First-principles data

PBEsol+DMFT predicts that Sc$_{5}$TiW$_{2}$Zn$_{4}$ (space group I4mm) has a maximum long-time d-shell magnetic moment in the paramagnetic phase of 0.175 Bohr magnetons, a maximum short-time (τ = 0) d-shell moment of 1.635 Bohr magnetons and a m*/m$_{band}$ of 1.020.